- orthorhombic ordered Ta0.625Nb0.375N in Amm2: DFT (r2SCAN) crystal density 12.66 g cm⁻³, mean NN distance 2.202 angstrom, lattice constant a 5.611 angstrom, lattice constant b 5.913 angstrom, lattice parameter c 10.24 angstrom, average distance from Nb to its 6 nearest neighbors 2.214 angstrom
- orthorhombic Ni5Ge2 in Cccm, neutral Ge vacancy (VGe), cell size N_atoms = 28: DFT (r2SCAN) density of states within about 0.4 eV of the Fermi energy 0.815 states/eV per atom